With MACE-MPA-0 (machine-learned potential), we obtain for MoSi3C4 [Fmm2] a volume of 11 Å³ per atom.

With PBEsol, we obtain for MoWCo4Ni2 [Cmmm] a volume of 11 Å³ per atom.

Calculations on the As_Te defect (site 3 of 3) in Mg4Zn4S5Te3 [P3m1] (site fraction 1/9) with BEEF-vdW (remark: doubtful: it includes the strain energy of another functional's geometry) yield a substitution energy of 1.0 eV.

Calculations on the S_O defect (site 1 of 4) in KLiCd3O4 [Cm] (site fraction 1/12) with DD-RSH-CAM yield a computed widest gap near the Fermi level of 2.995 eV and a computed gap between filled and empty levels of 2.995 eV.